{"formula": "La₂PbHfO₆", "sg": "#148", "case": "at 3 GPa", "xc": "DFT-PBEsol", "calculated lowest direct bandgap [eV]": 2.430}